Simulation summary

AlGd$_{3}$O (Pm-3m, #221) by r²SCAN+rVV10 → shear elastic modulus 53 GPa, E 131 GPa
GaFe$_{3}$Si$_{2}$ (P6/mmm, #191) by PBEsol → shear elastic modulus 103 GPa, E 259 GPa
Sr3AlO4F (I4/mcm) by r2SCAN → shear elastic modulus 61 GPa, E 153 GPa
LaSb3S6 (P21/m) by r2SCAN → shear elastic modulus 15 GPa, E 38 GPa
SnAg$_{2}$Ba$_{2}$ (C2/c, #15) by r2SCAN → shear elastic modulus 17 GPa, E 44 GPa
SrAl2O4 (Pnma) by r2SCAN → shear elastic modulus 111 GPa, E 277 GPa
chalcopyrite SnZnP$_{2}$ by r2SCAN → shear elastic modulus 44 GPa, E 109 GPa
In2SbP (P-4m2) by r2SCAN → shear elastic modulus 27 GPa, E 69 GPa
Ce2CoSb4 (P-4m2, no. 115) by r²SCAN+rVV10 → shear elastic modulus 40 GPa, E 100 GPa
Ru$_{2}$WLi (Fm-3m, #225) by r2SCAN → shear elastic modulus 92 GPa, E 245 GPa
CuCo (P3m1, #156) by r2SCAN → shear elastic modulus 76 GPa, E 200 GPa
Ag$_{3}$Ca$_{4}$Li (Pmm2, #25) by PBEsol → shear elastic modulus 14 GPa, E 36 GPa